Simulation summary

## L12 TiPd3 in Pm-3m, r2SCAN structure
HSE06 + Boltzmann transport with a constant mean free path results
remark: not checked against measurements
[ρ(B) − ρ(0)]/ρ(0) (orbital, B ⊥ J, mean of three axes, Bλ = 100 T nm): 0.68 %
[ρ(B) − ρ(0)]/ρ(0) (orbital, B ⊥ J, mean of three axes, Bλ = 1000 T nm): 38 %
longitudinal orbital MR (three-axis average, field × mean free path = 100 T nm): 0.15 %
longitudinal orbital MR (three-axis average, field × mean free path = 1000 T nm): 0.57 %

## vasilite (Pd₁₆S₇), r2SCAN structure
LAK + Boltzmann transport with a constant mean free path results
remark: not checked against measurements
[ρ(B) − ρ(0)]/ρ(0) (orbital, B ⊥ J, mean of three axes, Bλ = 100 T nm): 2.7 %
[ρ(B) − ρ(0)]/ρ(0) (orbital, B ⊥ J, mean of three axes, Bλ = 1000 T nm): 66 %
longitudinal orbital MR (three-axis average, field × mean free path = 100 T nm): 1.7 %
longitudinal orbital MR (three-axis average, field × mean free path = 1000 T nm): 29 %